Compound	Space group	Case	Method	Remark	Calculated widest gap near the Fermi level [eV]
NaAgTl2F6	R3	Si substituting for Tl (6-fold site), 1 in 6	PBEsol	doubtful	0.927